Simulation summary

When InMnGaBr6 in P312 is calculated with TASK, the net moment is 0.56 μB/atom. We ran r2SCAN on Mn3CoGa4 in P4/mmm (constrained to the Mn3CoAl4 lattice) (remark: doubtful) and found that its density of states within about 0.2 eV of the Fermi level is 0.510 states/eV per atom, its spin polarisation near the Fermi level is -12.83 % and its largest spin moment on one atom is 3.080 μB. When Ca6Si2NF in Fm-3m is calculated with PET-MAD-S 1.6 (machine-learned potential), the shear modulus (Hill average) is 45.92 GPa, the Young's modulus (Hill average) is 105.8 GPa, the elastic constant C11 is 114.6 GPa, the elastic constant C12 is 18.74 GPa, the elastic constant C44 is 44.63 GPa and the Poisson's ratio (Hill average) is 0.152. We ran HSE06 on CaLaIr3Rh in R-3m and found that its density of states within about 0.4 eV of the Fermi level is 0.507 states/eV per atom. We ran HSE06 on Mo3Pd in Pm-3n and found that its computed band gap is 0.00 eV. We ran revTPSS on vanadium aluminium carbide MAX phase and found that its density of states within about 0.2 eV of the Fermi level is 0.553 states/eV per atom. When VAu2 in Immm is calculated with r2SCAN (remark: not the ground state; doubtful: it relaxed to a cell whose proportions differ from the given one's by over 8%), the net moment is 0.74 μB/atom. We ran PET-OMat-S (machine-learned potential) on PuRu3C in Pm-3m (remark: without LO-TO splitting) and found that its top optical phonon is 431 cm-1.